{"formula": "a 5-atom Ru cluster on bare monoclinic HfO2(-111)", "case": "lowest form found, unreacted with the surface", "xc": "DFT-PBEsol", "remark": "the same calculation in r2SCAN+rVV10 missed its lab check", "energy per atom above the bulk-metal reference [eV]": 2.58, "average binding energy per atom of the supported cluster, free-atom reference (positive = bound) [eV]": 5.19, "fragmentation energy into adsorbed clusters of 3 and 2 atoms [eV]": 3.73}